Calculated properties

## D022 TiAl3 (I4/mmm)
EAM (force field) results
remark: doubtful: it relaxed to a cell whose proportions differ from the given one's by over 8%
volume per atom: 17.1 Å^3/atom